DFT results

VASP (r2SCAN) run on InP (dopant: Zn, dopant density: 1.1×10¹⁵/cm³, applied strain: +0.6%) (remark: the next with an even envelope) finished: energy separation to the next level = 27.8 meV
VASP (r2SCAN) run on GaAs:Ge ([Ge] = 2×10¹³ cm⁻³, ε = +0.315%) (remark: the next with an even envelope) finished: energy separation to the next level = 12.9 meV
VASP (r2SCAN) run on Si with 4×10¹³ cm⁻³ Al at +0.6% strain (remark: the next with an even envelope) finished: energy separation to the next level = 28.9 meV
VASP (r2SCAN) run on Si doped with 5.7×10¹⁴ cm⁻³ As under +0.08% strain (remark: the next with an even envelope) finished: energy separation to the next level = 8.52 meV